Computed values

Formula; System; Method; Remark; Result
reaction NiI* → Ni* + I* on Ni-terminated δ-Ni2Si(100) (axes b < a < c); -; RPBE//rev-vdW-DF2; no saddle was found on the path; peak energy of the proposed reaction pathway with respect to the adsorbed reactant 0.67 eV
wurtzite AlN co-doped with Be (12.5% of cation sites) and Zr (12.5% of cation sites); stress-free, one quasi-random Al36Be6Zr6N48 cell; r2SCAN+rVV10; linear only in small strains; piezoelectrically stiffened longitudinal sound velocity along the c axis 8.40 km/s
bare W(110); "(cyclopentadienyl)trimethoxohafnium adsorbed on a full inhibitor layer of aniline (bound by aniline → C6H6N* + ½ H2; 2.0 per nm²), less one molecule per cell,, 1.48 nm² cell"; transition-state theory on r2SCAN+rVV10; "not checked against measurements; with estimated vibrations"; "Arrhenius activation energy Ea,des for desorption of the intact molecule, T = 250 °C 3.21 eV; log10(A_des / s⁻¹) for molecular desorption at 250 °C 24.4; log10 of the rate constant for non-dissociative desorption in s⁻¹ at 150 °C -13.9; log10 of the rate constant for non-dissociative desorption in s⁻¹ at 250 °C -6.6; log10 of the rate constant for non-dissociative desorption in s⁻¹ at 350 °C -1.6"
silanol-terminated alpha-cristobalite SiO2 (101) surface, 4.9 OH nm⁻², all single silanols; etch step (*O)3Si(OH) + H2O(g) + H2O(g) → (*O)2Si(OH)2 + *OH + H2O(g) (H2O breaking the Si-O back bond, with a second H2O as the proton's relay), 1.63 nm² cell; r2SCAN+rVV10; -; lower bound on the imaginary frequency of the first-order saddle point 398 cm⁻¹